DFT results

r2SCAN+rVV10+SOC predicts that the V_S^0 defect (next to 1 Sn and 2 Ti) in HfTiSnS6 (hafnium titanium tin sulfide) in Cm (vs. pure elements, 27 atoms/cell) has an E_f of 2.0 eV.
r²SCAN gives intermetallic Sc5AuAl4(1 1 0) in P4/mmm (9.5 Å thin film) a surface formation energy of 1.3 J/m^2.
r2SCAN-L gives intermetallic Au5InSn6 in P-3m1 a density of states within about 0.4 eV of the Fermi energy of 0.413 states/eV per atom.
HSE06 predicts that the (11-20) face of UCu2P2 (uranium copper phosphide) in P-3m1 (3.8 Å thin film) (remark: doubtful) has a theoretical energy band gap of 0.7 eV.
HSE06 gives CoPtSe4 (cobalt platinum selenide) in P1 a theoretical energy band gap of 0.0 eV.
PET-OMAD-S (machine-learned potential) predicts that intermetallic Ag3Zn4Al4 in P-1 has a bulk modulus of 89 GPa.
HISS gives intermetallic MgRh3In2 in P-3m1 a density of states within about 0.4 eV of the Fermi energy of 0.224 states/eV per atom.
r²SCAN predicts that the (11-20) face of ZrCo2P2 (zirconium cobalt phosphide) in P-3m1 (5.4 Å thin film) has a workfunction of 4.3 eV.
r²SCAN predicts that MoZrTi2Se6S2 in C2 has a net spin moment of 0.2 μB/atom.
HSE06 gives a neutral Sb vacancy (site 7 of 7) in Ga2Al5Sb7 in R3m (42-atom cell) (remark: doubtful) a theoretical largest energy gap near the Fermi level of 0.284 eV.
r2SCAN+rVV10 gives intermetallic Ti3Al2 in R-3m a density of states within about 0.4 eV of the Fermi energy of 0.624 states/eV per atom, a spin polarisation in the vicinity of the Fermi level of -10.19 % and a largest single-site spin moment (m_max) of 0.836 μB.
HSE06 gives the (100) surface of VNbO4 in Cmm2 (13.1 Å film) a theoretical energy band gap of 0.0 eV.
PBEsol predicts that ScAgZnAl in F-43m has a formation energy from the elements of -0.4 eV per atom.
r2SCAN+SOC predicts that the Ti_Cu defect in L10 CuAu in P4/mmm (1-in-16 replacement) has a density of states within about 0.4 eV of the Fermi energy of 0.329 states/eV per atom.
HSE06 gives YMn3Al2Ga2O12 in C2/m (remark: not the ground state) a shear sound speed (polycrystalline) of 4.801 km s⁻¹ and a Debye temperature derived from elastic moduli of 749.3 K.
MACE-MPA-0 (machine-learned potential) gives Nb2CoSi2 (niobium cobalt silicide) in C2/m a formation energy from the elements of -0.7 eV per atom.
PET-MAD-S 1.6 (machine-learned potential) predicts that the (1 0 0) face of VTaC2 (vanadium tantalum carbide) in C2/m (12.9 Å thin film) has a surface formation energy of 1.5 J/m^2.
r2SCAN+rVV10 gives the (10-10) surface of Hf3PdNi2Al3 in P-62m (6.0 Å film) a theoretical energy band gap of 0.0 eV.
PBEsol+D3 gives the H_i^0 defect in K2HN3C3O3 in Cmcm (vs. pure elements, 24 atoms/cell) (remark: doubtful: it includes the strain energy of another functional's geometry) an E_f of 1.6 eV.
HSE06 gives Rb2P2MnS6(0 1 0) in P21/c (12.2 Å thin film) a mean NN distance of 2.317 Å, a slab thickness d between the centres of the outermost atoms of 10.42 Å and a separation of the closest pair of atoms of 2.011 Å.
PET-OMat-S+D3(BJ) (machine-learned potential) predicts that the Cd_Li defect in LiAg3Br4 (lithium silver bromide) in I-42m (1-in-4 replacement) has a substitution energy of 2.5 eV.
SevenNet-0 (machine-learned potential) gives Ca4MgNbO6 in C2/m a bulk modulus of 110 GPa.
r2SCAN+D3(BJ) predicts that Bi2OS2 in C2/m has a formation energy from the elements of -0.8 eV per atom.
EAM (force field) gives L12 Cu3Au(3 1 1) in Pm-3m (6.7 Å thin film) a surface formation energy of 1.5 J/m^2.